DFT results

baddeleyite-type hafnium oxide, nearest-neighbor La$_{Hf}$–C$_{O}$ pair, 3-coordinate O site, mean O–Hf bond length 2.08 Å, spin-only moments 2 μB (charge +1) and 1 μB (charge 0), charge 0 in a higher-lying local minimum; DFT (r2SCAN) (remark: it has rearranged away from the named sites; one charge is never the lowest (negative U); such energies were too low in their lab check); vertical transition energy for radiative electron capture, initial charge state +1 1.27 eV; vertical defect-to-conduction-band transition energy, initial charge 0 3.44 eV
monoclinic zirconia (P2$_{1}$/c), C$_{i}$ center, net magnetization 1 μB (q = -1), 0 μB (q = -2), metastable geometry for q = -1; DFT (r2SCAN) (remark: one charge is never the lowest (negative U); the host also self-traps holes; such energies were too low in their lab check); E$_{em}$^vert (h⁺ capture, initial q = -2) 1.51 eV; vertical photoionization energy for hole emission from charge state -1 3.52 eV